{"formula": "monoclinic ordered Hf0.25Zr0.25Ti0.5O2", "sg": "P2", "case": "neutral O vacancy (V(O)) (site 1 of 4), 24-atom cell, from the pure elements", "xc": "r2SCAN meta-GGA", "formation energy [eV]": 6.33}
{"formula": "orthorhombic ordered InP0.5As0.25Sb0.25", "sg": "Amm2", "case": "neutral As-on-In antisite (As(In)) (next to 2 P and 2 Sb), 32-atom cell, from the pure elements", "xc": "PET-OMat-S (machine-learned potential)", "formation energy [eV]": 1.06}